| Formula | Symmetry | System | Theory | Remark | Result | observed |
|---|---|---|---|---|---|---|
| CoCrP2(001) | P21/m | 11.6 Å thick film | HSE03 | - | density of states within about 0.2 eV of the Fermi level 0.552 states/eV per atom | - |
| Ti2ZrMoSe3S5 | Cm | - | HSE06 | - | magnetic moment 0.17 μB/atom | - |
| La3Cu4Zn7 | C2/m | neutral Zn-on-Cu antisite (5-fold site), 28-atom cell | HSE06 | - | density of states within about 0.4 eV of the Fermi level 0.437 states/eV per atom | - |
| ordered HfS0.5Te1.5 | C2/m | - | rVV10 | - | density of states within about 0.4 eV of the Fermi level 0.239 states/eV per atom | - |
| wadsleyite-type Zn2SiO4 | - | Cu_Zn center (site 2 of 3), 1 in every 8 substituted | r²SCAN+rVV10 | doubtful | calculated widest gap near the Fermi level 1.377 eV | undoped Zn2SiO4 (willemite, R-3): band gap 5.4 eV |
| HfIrGe(11-20) | P63mc | 10.6 Å thick film | PBEsol | doubtful: the cells may differ in a second way, such as a distortion that only some of them made, so their differences needn't come from the stated change | density of states within about 0.2 eV of the Fermi level 0.340 states/eV per atom | - |
| Cd2OS | I-42d | - | r²SCAN | - | lattice constant a 5.493 Å; lattice constant c 10.85 Å | - |
| La3Ta2N6(101) | I4/mmm | 11.9 Å thick film | HISS | - | calculated band gap 0.00 eV | - |